Computed values

Formula & Symmetry & Theory & Crystal density [g/cm^3] & E_hull (compound itself excluded from the hull) [meV/atom] & Cohesive energy per atom [eV atom⁻¹] \\
\hline
Y(BF4)3 & R3c & r²SCAN & 2.69 & 24 & 5.47 \\
potassium cadmium arsenide KCdAs & P4/nmm & r²SCAN & 4.55 & -102 & 2.16 \\